antifluorite Ir2P / r2SCAN / plasma energy in r2SCAN 7.94 eV / resistivity at 300 K of a square wire 8 nm wide in r2SCAN 13.0 μΩ cm / phonon-limited resistivity at 77 K by Ziman's formula in r2SCAN 0.62 μΩ cm / rise of the phonon-limited resistivity with temperature at 300 K in r2SCAN 0.37 % per K / Drude lifetime of the electrons at 300 K 20.3 fs / ratio of the highest to the lowest resistivity by direction in r2SCAN 1
tetragonal BaRu2Sb2 [No. 139] / r2SCAN / plasma energy in r2SCAN 3.07 eV / resistivity at 300 K of a square wire 8 nm wide in r2SCAN 42.0 μΩ cm / phonon-limited resistivity at 77 K by Ziman's formula 6.89 μΩ cm / rise of the phonon-limited resistivity with temperature at 300 K in r2SCAN 0.347 % per K / Drude lifetime of the electrons at 300 K in r2SCAN 15.5 fs / ratio of the highest to the lowest resistivity by direction in r2SCAN 1.79
hexagonal Ni2AlSi [No. 194] / r2SCAN / plasma energy in r2SCAN 5.86 eV / resistivity at 300 K of a square wire 8 nm wide in r2SCAN 15.5 μΩ cm / phonon-limited resistivity at 77 K by Ziman's formula in r2SCAN 0.55 μΩ cm / rise of the phonon-limited resistivity with temperature at 300 K in r2SCAN 0.40 % per K / Drude lifetime of the electrons at 300 K in r2SCAN 24.6 fs / ratio of the highest to the lowest resistivity by direction in r2SCAN 1.87
hexagonal Zr2GaN [No. 194] / r2SCAN / plasma energy in r2SCAN 4.04 eV / resistivity at 300 K of a square wire 8 nm wide in r2SCAN 44.1 μΩ cm / phonon-limited resistivity at 77 K by Ziman's formula in r2SCAN 4.49 μΩ cm / rise of the phonon-limited resistivity with temperature at 300 K in r2SCAN 0.38 % per K / Drude lifetime of the electrons at 300 K in r2SCAN 10.3 fs / ratio of the highest to the lowest resistivity by direction 1.19
tetragonal Li3Pd4Pb [No. 139] / r2SCAN / plasma energy in r2SCAN 4.93 eV / resistivity at 300 K of a square wire 8 nm wide in r2SCAN 19.8 μΩ cm / phonon-limited resistivity at 77 K by Ziman's formula in r2SCAN 1.70 μΩ cm / rise of the phonon-limited resistivity with temperature at 300 K in r2SCAN 0.36 % per K / Drude lifetime of the electrons at 300 K 22.8 fs / ratio of the highest to the lowest resistivity by direction in r2SCAN 1.68
YbAl3 [Pm-3m] / r2SCAN / plasma energy in r2SCAN 4.15 eV / resistivity at 300 K of a square wire 8 nm wide in r2SCAN 30.2 μΩ cm / phonon-limited resistivity at 77 K by Ziman's formula in r2SCAN 1.26 μΩ cm / rise of the phonon-limited resistivity with temperature at 300 K in r2SCAN 0.38 % per K / Drude lifetime of the electrons at 300 K 29.0 fs / ratio of the highest to the lowest resistivity by direction in r2SCAN 1
hexagonal Li5Sb [No. 191] / r2SCAN / plasma energy in r2SCAN 2.75 eV / resistivity at 300 K of a square wire 8 nm wide in r2SCAN 48.8 μΩ cm / phonon-limited resistivity at 77 K by Ziman's formula in r2SCAN 2.73 μΩ cm / rise of the phonon-limited resistivity with temperature at 300 K in r2SCAN 0.39 % per K / Drude lifetime of the electrons at 300 K in r2SCAN 28.7 fs / ratio of the highest to the lowest resistivity by direction in r2SCAN 1.06
hexagonal RhTe [No. 194] / r2SCAN / plasma energy in r2SCAN 5.73 eV / resistivity at 300 K of a square wire 8 nm wide in r2SCAN 31.8 μΩ cm / phonon-limited resistivity at 77 K by Ziman's formula in r2SCAN 4.86 μΩ cm / rise of the phonon-limited resistivity with temperature at 300 K in r2SCAN 0.35 % per K / Drude lifetime of the electrons at 300 K 6.0 fs / ratio of the highest to the lowest resistivity by direction in r2SCAN 1.25